Si(CH<sub>3</sub>)<sub>3</sub>(OC(CH<sub>3</sub>)(CHC(CH<sub>3</sub>)(O))) on a (110)-oriented molybdenum surface by detailed balance with unit sticking on r2SCAN+rVV10//rev-vdW-DF2 (remark: the same calculation in rev-vdW-DF2 missed its lab check on binding energies) → log10 of the rate constant for desorption in s⁻¹ at 200 °C -18.9, log10 of the rate constant for desorption in s⁻¹ at 300 °C -11.9, log10 of the rate constant for desorption in s⁻¹ at 400 °C -7.0